Calculated properties

BiSbS3, ultrathin sheet by PBEsol -> E_vac − E_CBM 5.21 eV
ordered ZrS1.5Se0.5, ultrathin sheet by r2SCAN -> E_vac − E_CBM 5.24 eV
indium monotelluride, ultrathin sheet, with the lattice vectors of InSe by HSE06@PBE -> E_vac − E_CBM 3.44 eV
ScGeBiTe4, sheet, +3% biaxial strain in its plane by WC (remark: doubtful) -> E_vac − E_CBM 5.11 eV
zinc chloride, ultrathin sheet by PBEsol -> E_vac − E_CBM 3.08 eV
CoCrS2Br2, sheet, +2% uniaxial strain along a shortest lattice vector, other dimensions held by LDA -> E_vac − E_CBM 5.71 eV
CdSn5O6, ultrathin sheet by vdW-DF-cx (remark: doubtful) -> E_vac − E_CBM 3.42 eV
Hg6TeS3Se2, ultrathin sheet, +0.8% in-plane biaxial strain by r2SCAN (remark: doubtful) -> E_vac − E_CBM 4.91 eV